First-principles data

r2SCAN+rVV10 run on standard-density a-SiO2 network prepared by the bond-switch technique, one Ar atom, transition state at a single cell's bottleneck: centre to nearest atom of the empty glass 2.22 Å, ring composition 7 Si and 7 O, shortest guest–glass separation Ar···O 2.62 Å (remark: the glass is a bond-switching model) finished: Bader charge of Ar = -0.01 e, largest displacement of an atom of the glass = 0.40 Å, strain energy of the glass = 0.40 eV
r2SCAN+rVV10 run on amorphous SiOCN (hydrogen content 11 at.%, cell composition Si40O40N18C10H14), one Ar atom, most favorable site in one cell, center to nearest glass atom 2.87 Å before insertion, shortest contact after insertion 2.86 Å for Ar–H, no thermal motion (remark: the glass is a bond-switching model) finished: Bader charge of Ar = 0.00 e, largest displacement of an atom of the glass = 0.03 Å, strain energy of the glass = 0.00 eV
r2SCAN+rVV10 run on hydrogenated a-C containing 36 atom % H (C96H54 supercell), one Ar atom, most favorable site in one cell, center to nearest glass atom 2.35 Å before insertion, shortest contact after insertion 2.44 Å for Ar–H, no thermal motion (remark: the glass is a bond-switching model) finished: Bader charge of Ar = -0.02 e, largest displacement of an atom of the glass = 0.21 Å, strain energy of the glass = 0.08 eV
r2SCAN (VASP) run on Si [Fd-3m], interstitial argon at an extrinsic stacking fault (ESF) on the (111) plane, in the q = 0 charge state finished: Bader charge of Ar (on the lowest site in or beside the fault) = -0.2 e, shortest Ar-Si distance (on the lowest site in or beside the fault) = 2.663 Å, Bader charge of Ar (far from the fault) = -0.2 e, shortest Ar-Si distance (far from the fault) = 2.544 Å, relaxation volume (far from the fault) = 25.0 Å³
r2SCAN+rVV10 run on amorphous HfSiO4, one Ar atom, at one cell's bottleneck, in a ring of 3 Hf, 4 Si and 7 O atoms, centred 1.53 Å from the nearest atom of the undisturbed glass, closest contact Ar to O 2.58 Å, at the transition state (remark: a learned potential made the glass) finished: Bader charge of Ar = 0.00 e, largest displacement of an atom of the glass = 1.10 Å, strain energy of the glass = 1.48 eV
r2SCAN+rVV10 run on Al2SiO5 in the amorphous state, one Ar atom, transition state at the bottleneck of one cell, in a ring of 4 Al, 2 Si and 6 O atoms, centered 1.96 Å from the nearest atom of the unperturbed glass, shortest contact Ar–O 2.55 Å (remark: a learned potential made the glass; bonds of the glass change) finished: Bader charge of Ar = -0.03 e, largest displacement of an atom of the glass = 1.35 Å, strain energy of the glass = 1.56 eV
r2SCAN+rVV10 run on fluorine-doped silicate glass (SiOF) with 7 at% F (Si36F8O68 supercell), one Ar atom, most favorable site in one cell, center to nearest glass atom 3 Å before insertion, shortest contact after insertion 3.08 Å for Ar–F, no thermal motion (remark: the glass is a bond-switching model) finished: Bader charge of Ar = 0.00 e, largest displacement of an atom of the glass = 0.08 Å, strain energy of the glass = 0.01 eV
r2SCAN+rVV10 run on amorphous SiC:H with a hydrogen content of 42 at.% (simulation cell Si40C44H60), one Ar atom, transition state at the bottleneck of one cell, ring of 9 Si and 9 C atoms, centered 1.56 Å from the nearest atom of the unperturbed glass, shortest contact Ar–H 2.09 Å (remark: the glass is a bond-switching model) finished: Bader charge of Ar = -0.03 e, largest displacement of an atom of the glass = 1.26 Å, strain energy of the glass = 1.27 eV